When cyclo[C(CH₃)CH₂CH₂CH₂CH]* → cyclo[C(CH₃)CH₂CH₂CHCH]* + H* on Ir(100) is calculated with optB88-vdW//rev-vdW-DF2 (remark: the same calculation in rev-vdW-DF2 missed its lab check), the forward activation barrier from the adsorbed reactant is 0.45 eV and the transition-state level on the energy profile, with the gas-phase reactant as zero is -1.29 eV.
When layered hexagonal (held flat) Al0.75Sc0.25N with Zr on 6.25% of the cation sites and compensating vacancies on 2.08% of the cation sites (clamped to the wurtzite phase's (0001) plane at -2% biaxial strain, one quasi-random Al32Sc12Zr3N48 cell) is calculated with HSE06 on r2SCAN+rVV10 geometries (remark: this method missed its lab check), the calculated electronic band gap (counting any defect levels) is 2.74 eV.
When Si-doped layered hexagonal ZnO with charge-compensating cation vacancies (Si on 4.17%, vacancies on 4.17% of cation sites), layers held flat (unstressed, disorder represented by a single Zn₄₄Si₂O₄₈ quasirandom cell) is calculated with PBEsol (remark: not checked against measurements), the a-axis lattice constant is 3.396 Å and the c-axis lattice parameter is 4.463 Å.
We ran RPBE//rev-vdW-DF2 on the reaction Ni(CH₂CHCH₂)₂* → Ni(CH₂CHCH₂)(CH₂CCH₂)* + H* on Ni-terminated δ-Ni₂Si(100) (axes b < a < c) precovered with 8.6 SiCl per nm² (1.05 nm² surface supercell) (remark: the layer has a lower arrangement that the search missed; the surface itself rearranges; the layer rearranges into a higher form than its reference, and a lower one may exist; the barrier may be too low, as DFT didn't follow the whole path; the clean surface was searched harder than the layer; it binds differently on the clean surface) and found that its transition-state destabilisation relative to the clean surface, both energies referenced to the gas (positive = less stable) is 6.66 eV.
We ran r2SCAN+rVV10 on a C atom (in C6H18AlN3; bonded to 3 H and N; C-N 1.44 Å; one of 4 alike) of reacted Al(NMe2)3 (turned into C6H18AlClN3 (with Cl from the slab, on Si)) on Si(100)-(2×1), with one Cl on each dimer atom (coverage 0.85 per nm²) (remark: other products may be lower) and found that its smallest bonded C–H distance is 1.09 Å, its distance from C to its farthest bonded H neighbor is 1.11 Å and its vertical distance above the highest heavy atom of the adsorbate-free surface is 2.8 Å.
We ran PBE0-D3(BJ) on r2SCAN+rVV10 geometries on the reaction Hf-O + HF → Hf-F + H-O of one molecule with one Hf-O bond in a-La₂Hf₂O₇ (minimum from a search over such bonds) (remark: the same calculation in r2SCAN+rVV10 missed its lab check on reaction energies; a learned potential made the glass; the search is unsure in glasses with a metal; may be too high, as the bonds picked for it gave no value; the attacked bond doesn't fully break) and found that its net reaction energy E_rxn (reference: molecule in vacuum and empty glass matrix, negative values favorable) is -1.53 eV.
We ran RPBE//rev-vdW-DF2 on SiH₃Cl(ads) → SiH₃(ads) + Cl(ads) on NbSi₂(101̄2) (Si termination, I precoverage 5.2 nm⁻²) (1.53 nm² surface supercell) (remark: the saddle has no imaginary mode on a rigid slab; the surface itself rearranges; the layer rearranges into a higher form than its reference, and a lower one may exist; it binds differently on the clean surface) and found that its transition-state destabilisation relative to the clean surface, both energies referenced to the gas (positive = less stable) is 0.87 eV.
We ran PBEsol on the band of the umbrella of CH3 bonded to C (2 modes per cell) at the reacting site after the step ZnEt2 → ZnEt* + Et* on bare Ru(0001) (1.0 nm² cell) (remark: not checked against measurements; the product may have lower forms) and found that its IR intensity per cell from the dynamic dipole normal to the surface is 2.8 km/mol.
When CH₃CH₂OH* → CH₃CH₂O* + H* on Mo(110) precovered with 1.7 C₆H₆/nm² (1.75 nm² surface supercell) is calculated with r2SCAN+rVV10//rev-vdW-DF2 (remark: the same calculation in rev-vdW-DF2 missed its lab check on clean surfaces' barriers; any barrier to entering the layer is left out), the transition-state level on the energy profile, with the gas-phase reactant as zero is -0.75 eV.
When Sr-Ta co-doped m-HfO₂ (P21/c), 6.25 cat% Sr and 12.5 cat% Ta (unstressed, disorder represented by a single Hf₂₆Ta₄Sr₂O₆₄ quasirandom cell) is calculated with r2SCAN+rVV10, the monoclinic cell angle is 99.0 degrees and the V/N_cation is 34.54 Å3.
When a single antimony atom on the (110) face of niobium is calculated with transition-state theory on RPBE with r2SCAN+rVV10's prefactor (remark: the same calculation in r2SCAN+rVV10 missed its lab check on barriers), the single-path hopping rate in the most favorable direction at 25 °C is 1.4e+06 s⁻¹, the single-path hopping rate in the most favorable direction at 100 °C is 2.4e+07 s⁻¹, the single-path hopping rate in the most favorable direction at 250 °C is 5.9e+08 s⁻¹ and the single-path hopping rate in the most favorable direction at 400 °C is 3.5e+09 s⁻¹.
When a surface Ni atom (bonded to 9 Ni, and to O of the adsorbate; 0.1 Å above the adsorbate-free surface's top heavy atom; one of 2 alike) beside the adsorbed product of the step MoO2Cl2 → MoO2Cl* + Cl* on clean Ni(111) (adsorbed at a surface density of 1.20 × 10¹⁴ per cm²) is calculated with RPBE ΔSCF on r2SCAN+rVV10 geometries (remark: its lab check passed, but had no case like this; the product may have lower forms; about the mean of a spin-split line), the Ni 2p3/2 chemical shift referenced to the substrate's own Ni 2p3/2 line is -0.06 eV.